Calculated properties

Formula; System; Theory; Remark; Calculated change in the band gap on doping (between the host-like band edges) [eV]
Al-doped GaAs (F-43m, 6.9×10²⁰ cm⁻³, 3.12% of Ga sites substituted); periodically repeated neutral dopants, lattice constants fixed at the undoped r2SCAN values, no SOC; LAK on r2SCAN geometries; the same calculation in HSE06 missed its lab check; 0.041
wurtzite CdSe (P63mc) with Br on 2.78% of the Se sites (4.9×10²⁰ cm⁻³); periodic array of neutral dopants, at the undoped r2SCAN+rVV10 lattice, no spin-orbit coupling; TASK on r2SCAN geometries; the same calculation in HSE06 missed its lab check; -0.038
P-4m2 phase of GaAlAs₂ with silicon substituted for 6.25% of its aluminum atoms (6.8×10²⁰ dopants per cm³); chemically ordered alloy, periodic neutral impurities, r2SCAN lattice of the undoped host, spin-orbit coupling neglected; HSE06 on r2SCAN geometries; this method missed its lab check; -0.031
hexagonal wurtzite CdSe (P6₃mc) containing 2.4×10²⁰ I per cm³ on Se sites, 1.39% of them; periodic dopant array, charge state q = 0, cell fixed to the undoped r2SCAN+rVV10 lattice, no SOC; LAK on r2SCAN geometries; the same calculation in HSE06 missed its lab check; 0.007
cubic SrTiO3 (Pm-3m) with Ce on 6.25% of the Ti sites (1.0×10²¹ cm⁻³); periodic array of neutral dopants, at the undoped r2SCAN lattice, no spin-orbit coupling; TASK on r2SCAN geometries; "the same calculation in HSE06 missed its lab check; forms that distort the whole host were lower"; 0.098
diamond (Fd-3m) with As on 0.781% of the C sites (1.4×10²¹ cm⁻³); periodic array of neutral dopants, at the undoped r2SCAN lattice, no spin-orbit coupling; LAK on r2SCAN geometries; the same calculation in HSE06 missed its lab check; -0.136
F-43m BAs with [Sn_B] = 1.1×10²¹ cm⁻³ (3.12% of B sites); periodically repeated neutral dopants, lattice constants fixed at the undoped r2SCAN values, no SOC; r²SCAN; the same calculation in HSE06 missed its lab check; -0.111
BAs (F-43m) with Sn on 6.25% of the B sites (2.3×10²¹ cm⁻³); periodic array of neutral dopants, at the undoped r2SCAN lattice, no spin-orbit coupling; r²SCAN; the same calculation in HSE06 missed its lab check; -0.215
yttrium-doped R3m InGaZnO₄ with a dopant concentration of 1.4×10²¹ cm⁻³ (11.1% of the indium sites); crystalline, Ga and Zn in distinct layers, ordered neutral dopants, lattice constants fixed at pristine r2SCAN values, SOC neglected; r²SCAN; the same calculation in HSE06 missed its lab check; 0.147
GaAlAs2 (P-4m2) with Si on 1.56% of the As sites (3.4×10²⁰ cm⁻³); ordered alloy, periodic array of neutral dopants, at the undoped r2SCAN lattice, no spin-orbit coupling; r²SCAN; the same calculation in HSE06 missed its lab check; -0.056
Ga-doped InSb (F-43m, 4.5×10²⁰ cm⁻³, 3.12% of In sites substituted); periodic dopant array, charge state q = 0, cell fixed to the undoped r2SCAN+rVV10 lattice, no SOC; LAK on r2SCAN geometries; the same calculation in HSE06 missed its lab check; -0.044
Ge_N-doped cubic BN (F-43m) at 3.12% N-site occupancy (2.7×10^21 cm^-3); non-SOC calculation, ordered array of charge-neutral dopants, undoped r2SCAN cell parameters, dopant point group 3m; r²SCAN; "not checked against measurements; another form is close in energy, and other methods may prefer it; other states lie between the host-like edges"; 0.432
Se-substituted 2H-MoS₂ (P63/mmc, 2.08% of S replaced, N_Se = 7.7×10²⁰ cm⁻³); non-SOC calculation, bulk layered phase, ordered array of charge-neutral dopants, undoped lattice constants from r2SCAN+rVV10; r2SCAN on r2SCAN+rVV10 geometries; the same calculation in HSE06 missed its lab check; -0.009
GaP (F-43m) with Zn on 1.56% of the Ga sites (3.9×10²⁰ cm⁻³); periodic array of neutral dopants, at the undoped r2SCAN lattice, no spin-orbit coupling; r²SCAN; the same calculation in HSE06 missed its lab check; -0.026
antimony-doped R3m InGaZnO₄ with a dopant concentration of 3.1×10²¹ cm⁻³ (25% of the gallium sites); layered Ga/Zn ordering, periodically repeated neutral impurities of C_s symmetry, r2SCAN lattice of the pure host crystal, spin-orbit coupling not included; TASK on r2SCAN geometries; "not checked against measurements; other states lie between the host-like edges"; 0.847
vanadium-doped R3m InGaZnO₄ with a dopant concentration of 1.4×10²¹ cm⁻³ (11.1% of the zinc sites); crystalline, Ga and Zn in distinct layers, ordered neutral dopants, lattice constants fixed at pristine r2SCAN values, SOC neglected; LAK on r2SCAN geometries; the same calculation in HSE06 missed its lab check; 0.199